Formula	Space group	System	Method	Remark	Result	observed
α-ZnP2	-	+1% equibiaxial strain in (001)	PBEsol	without LO-TO splitting	highest-frequency Γ mode without LO–TO splitting 470 cm⁻¹	-
Ti2RuMoN2	Imm2	-	r2SCAN	-	electron-phonon resistivity at 300 K 39.5 μΩ-cm	-
tetragonal Rh2AuGe	P4/mmm	-	PBEsol	-	elastic stiffness c44 91.50 GPa	-
trigonal InAl2NAs2	P3m1	-0.5% equibiaxial strain in (0001)	r2SCANh	doubtful: the k-mesh, or the interpolation on it, may be too coarse	theoretical bandgap energy 0.19 eV	-
trigonal Ac2O3	P-3m1	-	HSE06	-	a-axis lattice constant 4.077 Å; c 6.320 Å; density ρ 9.164 g/cc; average nearest-neighbour interatomic distance 2.528 Å; min. O–1NN distance 2.454 Å; largest O–ligand distance in the first coordination shell 2.822 Å	a = 4.07, c = 6.29 Å (hexagonal La2O3 type, X-ray diffraction), density = 9.19 g/cm³ (printed as specific gravity)
wurtzite BP	-	+0.75% equibiaxial strain in (11-20)	GFN1-xTB (tight binding)	-	ΔE vs. the undeformed cell 1.709 meV/atom; average in-plane normal stress (+ tensile, − compressive) 3.022 GPa	-
monoclinic Ag2InGaF6	C2/m	-	PBEsol	doubtful: two programs disagree under PBEsol	effective mass of electrons 0.74 m_e	-
SrNiCuSi	P-6m2	-	r2SCAN	-	a-axis lattice constant 4.067 Å; c 10.54 Å; density ρ 5.234 g/cc; average nearest-neighbour interatomic distance 2.522 Å	-
tetragonal MgSnBi2	I-42d	-	PET-OMAD-S (machine-learned potential)	-	modulus of rigidity (Hill average) 12.49 GPa; Young's modulus (Voigt–Reuss–Hill average) 33.38 GPa; elastic stiffness c11 44.12 GPa; elastic stiffness c12 29.18 GPa; elastic stiffness c13 28.05 GPa; elastic stiffness c33 45.82 GPa	-
rhombohedral SnS2	R-3m	constrained to the ZrS2 lattice	HSE06	-	theoretical lowest direct bandgap 2.145 eV	unstrained SnS2 (CdI2 type (C6), P-3m1): smallest direct gap = 2.88 eV (direct transition, optical absorption)
cubic Fe3PdP	Pm-3m	-	MS-PBEl	-	V/N 14.6 Å^3/atom	-
trigonal RbAu3S2	P-3m1	-	WC	doubtful	effective mass of electrons 0.39 m_e	-